| Formula | Symmetry | System | observed | Method | Remark | Result |
|---|---|---|---|---|---|---|
| cubic double perovskite TaBiBa2O6 | - | +2% [111] uniaxial strain | - | r2SCAN | - | effective mass of electrons 0.71 m₀ |
| rock-salt RbBr | - | -2% [001] uniaxial strain | - | PBEsol | - | directional harmonic mean hole mass ⟨1/mh*⟩⁻¹ 1.319 m₀; strain energy 1.802 meV atom⁻¹; σ (uniaxial, tension positive) -0.747 GPa |
| In3GaSe2S2 | P3m1 | at 3 GPa | - | HSE06@PBE | - | computed minimum direct band gap 1.372 eV |
| LaCeTe6 | - | atomically thin sheet | - | PBEsol | doubtful | density of states within about 0.2 eV of the Fermi energy 0.729 states/eV per atom; spin polarization around the Fermi energy 63.90 %; largest atomic spin magnetic moment 0.576 μ_B |
| Mg4ZnSe5 | C2/m | - | - | MACE-MPA-0 (machine-learned potential) | - | lowest optical phonon frequency at Γ (imaginary shown as negative) 55.18 cm⁻¹ |
| MgZnO2 | R-3m | +1% uniaxial strain along [1-100] | - | PET-OMAD-S (machine-learned potential) | - | atomic volume 9.6 A^3/atom |
| YN | P63/mmc | - | YN (fcc, Fm-3m): formation enthalpy = -71.5 kcal/mol (298 K) | PBEsol | - | formation energy from the elements -1.76 eV atom⁻¹ |
| trigonal Al4Te2SeS | P3m1 | - | - | PBE+D3(BJ) | - | directional harmonic mean hole mass ⟨1/mh*⟩⁻¹ 0.369 m₀; polycrystalline shear modulus in the Voigt-Reuss-Hill approximation 17.49 GPa; modulus of elasticity (Hill average) 43.74 GPa; C11 83.63 GPa; C12 22.71 GPa |